We ran HSE06 on a (100) film of HfO2 (about 7 Å thick) and found that its valence band maximum below the vacuum level is 6.8 eV.